Simulation summary

crystal, theory, remark, activation barrier from the separately adsorbed reactants [eV]
elementary step CH₃C(CH)(CH₃)NH₂* + O* → CH₃C(C)(CH₃)NH₂* + OH* on Ru(0001), r²SCAN+rVV10//rev-vdW-DF2, the same calculation in rev-vdW-DF2 missed its lab check, 1.48